Simulation summary

Within HSE, FeB-type manganese monoboride (Pnma, orthorhombic) (+2% biaxial strain in the (100) plane, other dimensions held) is found to have a density of states within about 0.2 eV of the Fermi energy of 0.271 states/eV per atom, a spin polarization near the Fermi level of -30.93 % and a max. atomic spin moment m<sub>s</sub> of 3.443 μ_B.

Within optB88-vdW, L12 TiAl3 (Pm-3m) is found to have a density of states within about 0.2 eV of the Fermi energy of 0.597 states/eV per atom and an average electron speed at the Fermi level of 5.064 10⁵ m/s.

Within GGA-PBEsol, ordered Hf<sub>0.5</sub>Zr<sub>0.5</sub>Mn<sub>2</sub> (F-43m, cubic) (-1% uniaxial strain along [110]) is found to have a density of states within about 0.2 eV of the Fermi energy of 1.077 states/eV per atom, a spin polarization near the Fermi level of 36.58 %, a max. atomic spin moment m<sub>s</sub> of 0.858 μ_B, an energy difference ΔE with respect to the unstrained lattice of 0.701 meV per atom and a tension-positive uniaxial stress of -1.553 GPa.

Within MS-B86bl, yttrium lutetium boride (Y<sub>3</sub>LuB<sub>4</sub>) (Cm, monoclinic) (+1.6% biaxial strain in the (001) plane, other dimensions held) is found to have a density of states within about 0.2 eV of the Fermi energy of 0.627 states/eV per atom, an energy difference ΔE with respect to the unstrained lattice of 6.098 meV per atom and an avg. in-plane stress (+ = tension) of 3.406 GPa.

Within WC, LuCoIrGe₂ (I4̄m2) is found to have a density of states within about 0.2 eV of the Fermi energy of 0.431 states/eV per atom.

Within AM05, FrNS3 (R3m) is found to have a density of states within about 0.2 eV of the Fermi energy of 0.214 states/eV per atom.

Within r2SCAN+rVV10, Pt<sub>2</sub>CdCu intermetallic (P4mm, tetragonal) (on the lattice of Pt2AuCu) is found to have a density of states within about 0.2 eV of the Fermi energy of 0.431 states/eV per atom and an average electron speed at the Fermi level of 7.622 10⁵ m/s.

Cu<sub>2</sub>AuZn<sub>3</sub> intermetallic (P4/mmm, tetragonal) was studied in WC, where its density of states within about 0.2 eV of the Fermi energy equals 0.249 states/eV per atom.